{"formula": "Mo2V5", "case": "(100)-oriented film, about 9 Å thick ({332} on the underlying cubic axes), with Nb for the outermost V", "xc": "DFT (PBEsol)", "mean nearest-neighbour distance [angstrom]": 2.535, "vertical height h between the lowest and highest atoms [angstrom]": 8.136, "distance from a substituent to the closest unsubstituted atom of the slab [angstrom]": 2.542}
{"formula": "WSSe", "sg": "Pm", "case": "two-dimensional structure, 2 layers", "xc": "r2SCAN+D3(BJ)", "mean nearest-neighbour distance [angstrom]": 2.444, "vertical height h between the lowest and highest atoms [angstrom]": 9.771, "mean interlayer distance [angstrom]": 6.410}
{"formula": "In7Mg2", "sg": "P-31m", "case": "(0001) surface, 14.4 Å film", "xc": "r2SCAN meta-GGA", "mean nearest-neighbour distance [angstrom]": 3.151, "geometric slab thickness excluding atomic radii [angstrom]": 12.35, "minimum atomic pair distance r_min [angstrom]": 3.105}
{"formula": "Al2O3", "sg": "Cmc21", "case": "(100) surface, 14.6 Å film", "xc": "r2SCAN meta-GGA", "mean nearest-neighbour distance [angstrom]": 1.712, "geometric slab thickness excluding atomic radii [angstrom]": 13.46, "minimum atomic pair distance r_min [angstrom]": 1.679}
{"formula": "Al2Rh3W", "sg": "P4/mmm", "case": "(110) surface, 12.1 Å film", "xc": "r2SCAN meta-GGA", "mean nearest-neighbour distance [angstrom]": 2.542, "geometric slab thickness excluding atomic radii [angstrom]": 10.49, "minimum atomic pair distance r_min [angstrom]": 2.458}
{"formula": "Al4NP3", "sg": "R3m", "case": "(11-20) surface, 5.5 Å film", "xc": "DFT (PBEsol)", "mean nearest-neighbour distance [angstrom]": 2.151, "geometric slab thickness excluding atomic radii [angstrom]": 4.370, "minimum atomic pair distance r_min [angstrom]": 1.813}
{"formula": "CuAuSi", "sg": "F-43m", "case": "(110) surface, 4.0 Å film", "xc": "r2SCAN meta-GGA", "mean nearest-neighbour distance [angstrom]": 2.423, "geometric slab thickness excluding atomic radii [angstrom]": 2.079, "minimum atomic pair distance r_min [angstrom]": 2.416}
{"formula": "MgSbSe2Br", "case": "(110) film, about 11 Å thick (on the ordered crystal's own axes), with I for the outermost Br", "xc": "DFT (PBEsol)", "mean nearest-neighbour distance [angstrom]": 2.608, "vertical height h between the lowest and highest atoms [angstrom]": 10.62, "distance from a substituent to the closest unsubstituted atom of the slab [angstrom]": 2.757}
{"formula": "ZnZr4Mg", "sg": "P4/mmm", "case": "(110) surface, 8.9 Å film", "xc": "DFT (PBEsol)", "mean nearest-neighbour distance [angstrom]": 2.923, "geometric slab thickness excluding atomic radii [angstrom]": 6.790, "minimum atomic pair distance r_min [angstrom]": 2.832}
{"formula": "ZrP2O6F2", "sg": "P-3m1", "case": "two-dimensional structure, 1 layer", "xc": "HSE06+D3", "mean nearest-neighbour distance [angstrom]": 1.561, "vertical height h between the lowest and highest atoms [angstrom]": 6.281, "unit-cell edge length a [angstrom]": 5.426}
{"formula": "high-pressure orthorhombic FeP4", "case": "(001) surface, 10.9 Å film", "xc": "r2SCAN meta-GGA", "mean nearest-neighbour distance [angstrom]": 2.168, "geometric slab thickness excluding atomic radii [angstrom]": 9.396, "minimum atomic pair distance r_min [angstrom]": 2.133}
{"formula": "Ag4CoSc5", "sg": "P4/mmm", "case": "(110) surface, 6.9 Å film", "xc": "r2SCAN meta-GGA", "mean nearest-neighbour distance [angstrom]": 2.797, "geometric slab thickness excluding atomic radii [angstrom]": 4.937, "minimum atomic pair distance r_min [angstrom]": 2.547}